First-principles data

1. tetragonal WV2Si2(100) slab [#127], 16.1 Å thin film: LDA E_vac − E_F 4.6 eV
2. tetragonal GaAu2Ti [#123]: LDA calculated energy gap 0.0 eV
3. tetragonal AgNa2PO4 [#121]: GGA-PBEsol incompressibility 67 GPa
4. hexagonal SnPt3(0001) slab [#194], 9.2 Å thin film: vdW-DF2 E_vac − E_F 5.2 eV
5. rhombohedral Al2CuSr [#166], Ca_Sr center, 1 out of 8: r²SCAN DOS near E_F (about ±0.4 eV) 0.525 states/eV per atom
6. MgYSn2 [I-42m]: GGA-PBEsol DOS near E_F (about ±0.4 eV) 0.286 states/eV per atom
7. MgTi2O5 [C2/c]: HSE lattice constant a 9.967 Å, b lattice parameter 5.125 Å, c-axis lattice parameter 6.991 Å
8. rhombohedral Sn2Ag2Mg2Sr(10-10) slab [#166], 5.4 Å thin film: r2SCAN+D3(BJ) E_vac − E_F 3.3 eV
9. TaMoReS6 [Cm]: r2SCAN+D3(BJ) electron effective mass 0.87 m0
10. cubic HfCa6O8 [#225]: DD-RSH-CAM calculated energy gap 7.7 eV
11. tetragonal OsCuSr2O6(100) slab [#87], 10.7 Å thin film: SevenNet-0 (machine-learned potential) surface energy σ 0.6 J/m²
12. TlFeS2 [C2/m], (100) surface, 15.1 Å film: r2SCAN+rVV10 (remark: not the ground state; doubtful) surface energy σ 0.4 J/m²
13. tetragonal Cu2STe [#122]: WC (remark: doubtful: it includes the strain energy of another functional's geometry) E_f -0.1 eV/atom
14. ScPt2Zn2Ga2 [R-3m]: r²SCAN DOS near E_F (about ±0.2 eV) 0.438 states/eV per atom
15. TaNiGe [Pnma]: N12 (remark: doubtful: it includes the strain energy of another functional's geometry) E_f -0.6 eV/atom
16. rhombohedral Ir2RuY4(0001) slab [#166], 15.5 Å thin film: r²SCAN surface energy σ 0.9 J/m²
17. tetragonal CoK5SeO2 [#123], Sb_Se center, 1 out of 4: HSE (remark: doubtful: the result may owe much to the strain of another method's geometry) calculated largest energy gap near the Fermi level 1.744 eV, calculated occupied-unoccupied gap 0.200 eV
18. orthorhombic Al3GaP3As [#38], P_Ga[0] center, cell size N_atoms = 32: DSH calculated largest energy gap near the Fermi level 0.957 eV, calculated occupied-unoccupied gap 0.367 eV
19. MoSi2-type AlAu2(100) slab, 10.0 Å thin film: HSE DOS near E_F (about ±0.2 eV) 0.272 states/eV per atom
20. In2Ga3AsSb4 [Imm2], (100) surface, 6.6 Å film: r²SCAN surface energy σ 0.5 J/m²
21. tetragonal In2GeTe(110) slab [#122], 6.8 Å thin film: HISS calculated minimum direct band gap 1.189 eV
22. tetragonal Pt9RuMg2 [#123], Fe_Ru center, 1 out of 4: r²SCAN (remark: doubtful: the cells may be in different spin or electronic states, so their differences needn't come from the stated change) per-atom volume change ΔV/V_0 0.003 %
23. orthorhombic Mo2WGe4Si2 [#42]: GGA-PBEsol average volume per atom 14 Å3/atom
24. rhombohedral InCdSbS(11-20) slab [#160], 6.6 Å thin film: LDA (remark: doubtful: it includes the strain energy of another functional's geometry) surface energy σ 0.4 J/m²